We ran rev-vdW-DF2 on AlHCp adsorbed on Al/Rh-terminated RhAl(110) (remark: some starts fell apart, so it may be short-lived) and found that its d_Al–H of the adsorbed species is 1.60 Å.
When AlH(N(CH3)2)2* on Al/Ni-terminated NiAl(110) is calculated with rev-vdW-DF2, the d_Al–H of the adsorbed species is 1.82 Å.
When surface-bound AlH(CH3O) on aluminum-terminated Al3Ta(110) is calculated with rev-vdW-DF2, the d_Al–H of the adsorbed species is 1.60 Å.